DFT results

## Pt2Zr2Se7Te in P3m1, No. 156
DFT-r2SCAN results
electronic density of states near the Fermi level (within about 0.4 eV): 0.187 states/eV per atom

## SnBa3N in Pm-3m, No. 221, Bi-on-Sn substitution, site fraction 1/8
v2-sregTM results
electronic density of states near the Fermi level (within about 0.4 eV): 1.138 states/eV per atom

## Al4La3Si6 in P-3m1, No. 164, neutral La-site vacancy (12-fold site), supercell size: 52 atoms
DFT-HSE06 results
electronic density of states near the Fermi level (within about 0.4 eV): 0.255 states/eV per atom

## Bi8Pd3Pt in R-3, No. 148, neutral antisite Pt on the Bi sublattice (next to 1 Bi and 3 Pd), supercell size: 24 atoms
DFT-HSE06 results
electronic density of states near the Fermi level (within about 0.4 eV): 0.400 states/eV per atom

## CrWCN in P3m1
DFT (LDA) results
electronic density of states near the Fermi level (within about 0.4 eV): 0.518 states/eV per atom

## Ti3Zr5N8 in Cmm2, No. 35, neutral N-site vacancy (site 2 of 4), supercell size: 32 atoms
DFT-PBEsol results
electronic density of states near the Fermi level (within about 0.4 eV): 0.374 states/eV per atom

## Ni8N in Fm-3m, No. 225, Co-on-Ni substitution (13-fold site), site fraction 1/32
DFT-HSE06 results
remark: doubtful: the cells may be in different spin or electronic states, so their differences needn't come from the stated change
electronic density of states near the Fermi level (within about 0.4 eV): 0.261 states/eV per atom
degree of spin polarisation around E_F: -32.25 %
total spin magnetic moment of the cell: 22.83 μB
maximum spin magnetic moment on a single atom: 1.575 μB

## gupeiite (Fe3Si), Ti-on-Si substitution, site fraction 1/8
DFT-r2SCAN results
remark: doubtful
electronic density of states near the Fermi level (within about 0.4 eV): 0.747 states/eV per atom
degree of spin polarisation around E_F: -41.89 %
total spin magnetic moment of the cell: 52.36 μB
maximum spin magnetic moment on a single atom: 2.725 μB

## D022 TaPd3 in I4/mmm, Mn substituting for Pd (site 1 of 2), 1 in 27
DFT-HSE06 results
electronic density of states near the Fermi level (within about 0.4 eV): 0.295 states/eV per atom
degree of spin polarisation around E_F: -6.26 %
total spin magnetic moment of the cell: 4.773 μB
maximum spin magnetic moment on a single atom: 4.413 μB

## Zr3MoRu2Si3 in Cm
DFT-HSE06 results
electronic density of states near the Fermi level (within about 0.4 eV): 0.226 states/eV per atom

## Ga6Cu5ScSi in Cm, No. 8, dopants on nearby sites
BLYP results
electronic density of states near the Fermi level (within about 0.4 eV): 0.281 states/eV per atom

## 1T-TaS2 in P-3m1
HSE06+D3(BJ) results
electronic density of states near the Fermi level (within about 0.4 eV): 0.341 states/eV per atom

## Y3Ca5S8 in R-3m, No. 166, neutral Y-site vacancy, supercell size: 32 atoms
DFT-r2SCAN results
electronic density of states near the Fermi level (within about 0.4 eV): 0.201 states/eV per atom

## Sn4S3Se2Te3 in P3m1
HSE12 results
electronic density of states near the Fermi level (within about 0.4 eV): 0.116 states/eV per atom

## Ni8PtCoMn2 in P2/m, No. 10
DFT (LDA) results
electronic density of states near the Fermi level (within about 0.4 eV): 1.482 states/eV per atom
degree of spin polarisation around E_F: -12.71 %
maximum spin magnetic moment on a single atom: 3.075 μB

## Bi2Fr9Sb in Immm, No. 71
optB88-vdW results
electronic density of states near the Fermi level (within about 0.4 eV): 0.725 states/eV per atom

## PdNi5Se8 in I-4m2, neutral Se vacancy (next to 4 Ni), 28-atom cell
DFT-PBEsol results
electronic density of states near the Fermi level (within about 0.4 eV): 0.561 states/eV per atom

## W2VGeSi5 in I4mm, No. 107
OFR2 results
electronic density of states near the Fermi level (within about 0.4 eV): 0.259 states/eV per atom

## MoPt2-type Pt2W, Zn-on-Pt substitution, site fraction 1/18
AM05 results
electronic density of states near the Fermi level (within about 0.4 eV): 0.513 states/eV per atom

## CaMg2Pd9 in P4/mmm
SCAN results
electronic density of states near the Fermi level (within about 0.4 eV): 0.787 states/eV per atom

## In2Ru2LaB in P4/mmm, No. 123, Ga-on-B substitution, site fraction 1/4
r2SCAN+SOC results
electronic density of states near the Fermi level (within about 0.4 eV): 0.394 states/eV per atom

## CoIr3La2Si4 in P-4m2, No. 115, Zr-on-La substitution, site fraction 1/6
DFT-HSE06 results
electronic density of states near the Fermi level (within about 0.4 eV): 0.260 states/eV per atom

## Hf2V3Co in R-3m, neutral B interstitial, 24-atom cell
DFT-r2SCAN results
electronic density of states near the Fermi level (within about 0.4 eV): 0.889 states/eV per atom

## V5Ba5O14 in P-3m1, No. 164
PBEsol+U+SOC results
electronic density of states near the Fermi level (within about 0.4 eV): 0.172 states/eV per atom
maximum spin magnetic moment on a single atom: 2.167 μB
largest magnitude of the atomic orbital moment μ_L: 0.859 μB

## Cu2AgY5 in I4/mcm, No. 140
DFT-r2SCAN results
electronic density of states near the Fermi level (within about 0.4 eV): 1.106 states/eV per atom

## Zn2Ni2Ca3Sb4 in P-3m1, No. 164, neutral antisite Zn on the Ca sublattice (9-fold site), supercell size: 33 atoms
DFT-PBEsol results
electronic density of states near the Fermi level (within about 0.4 eV): 0.471 states/eV per atom

## W2Si10C11N in P1, No. 1
DFT-HSE06 results
electronic density of states near the Fermi level (within about 0.4 eV): 0.320 states/eV per atom

## Sn3GeC4 in Cm, No. 8
DFT-PBEsol results
remark: doubtful: it relaxed to a cell whose proportions differ from the given one's by over 8%
electronic density of states near the Fermi level (within about 0.4 eV): 0.053 states/eV per atom
ΔH_mix relative to GeC (Cmmm) and SnC (Cmmm): 20.88 meV atom⁻¹

## Ni3PtCo2Fe2 in Pmm2, No. 25, neutral O at an interstitial site, supercell size: 32 atoms
DFT-r2SCAN results
electronic density of states near the Fermi level (within about 0.4 eV): 0.610 states/eV per atom
degree of spin polarisation around E_F: -59.06 %
total spin magnetic moment of the cell: 49.63 μB
maximum spin magnetic moment on a single atom: 3.234 μB

## Cu2MgBa2 in P4/mbm, No. 127, Mn-on-Cu substitution, doped with 25% manganese
DFT-r2SCAN results
electronic density of states near the Fermi level (within about 0.4 eV): 0.751 states/eV per atom
degree of spin polarisation around E_F: -6.81 %
total spin magnetic moment of the cell: 4.4 μB
maximum spin magnetic moment on a single atom: 4.338 μB

## Sn2GeSi in C2/m, No. 12
DFT-PBEsol results
electronic density of states near the Fermi level (within about 0.4 eV): 0.172 states/eV per atom

## SnZn2Ru4Ge in P4/mmm, No. 123, Pb-on-Sn substitution, site fraction 1/4
DFT-r2SCAN results
electronic density of states near the Fermi level (within about 0.4 eV): 0.881 states/eV per atom